{"compound": "hexagonal LaCuO2", "space_group": "P63/mmc, #194", "method": "AM05", "formation enthalpy [eV/atom]": -2.25}
{"compound": "Hg2GePbP4", "space_group": "I-4", "method": "SevenNet-0 (machine-learned potential)", "mean atomic volume [Å3/atom]": 26.0}
{"compound": "tetragonal Rb3NiO2", "space_group": "P42/mnm, #136", "system": "spin-polarized, FM", "method": "DFT-r2SCAN", "highest spin moment of any atom [Bohr magnetons]": 0.857}
{"compound": "rhombohedral Sc2BiS", "space_group": "R-3m, #166", "method": "MACE-MPA-0 (machine-learned potential)", "G_Hill [GPa]": 36.56, "VRH-averaged elastic modulus E [GPa]": 94.52, "elastic modulus C11 [GPa]": 110.8, "elastic modulus C12 [GPa]": 43.02, "elastic modulus C13 [GPa]": 65.31, "elastic modulus C33 [GPa]": 123.5}